{"formula": "Ta-doped Σ7 (321)[1̄11] symmetric tilt grain boundary in fcc Ir", "case": "Ir substitutional site, 2.0 Å off the boundary plane, 1 solute/0.83 nm²", "xc": "DFT-r2SCAN", "remark": "this method missed its lab check", "segregation energy from a substitutional site in bulk Ir (negative if bound) [eV]": -0.16}